Ti4PbC2Se (P-6m2) by DFT-PBEsol => ΔEf -0.9 eV/atom
La2NiO4 (Cmce) by SOGGA (remark: doubtful: it includes the strain energy of another functional's geometry) => ΔEf -2.6 eV/atom
TaNb2CN2 (P3m1) by DFT-r2SCAN => ΔEf -1.0 eV/atom
BaCa5Ir2O12 (P1) by SevenNet-l3i5 (machine-learned potential) => ΔEf -2.1 eV/atom
NbPtS4 (P2/m) by DFT-PBEsol (remark: doubtful: it includes the strain energy of another functional's geometry) => ΔEf -0.7 eV/atom
BaPdPb3 (I4mm) by PET-OMat-S (machine-learned potential) => ΔEf -0.5 eV/atom
Ga5Al2P5Sb2 (R3m) by DFT-PBEsol => ΔEf -0.3 eV/atom
AgSbF4 (P4/mmm) by RPA@r2SCAN => ΔEf -1.8 eV/atom